DFT results

Within rev-vdW-DF2, H2O adsorbed on a (0001) ruthenium surface already carrying 1.9 ethylcyclopentadienyl ligands per square nanometer (in-plane cell area 1.59 nm²) is found to have a net Bader charge of the adsorbate of -0.02 e, a ΔΦ_ads of -0.06 eV and a highest harmonic wavenumber of the adsorbate of 3496 cm-1.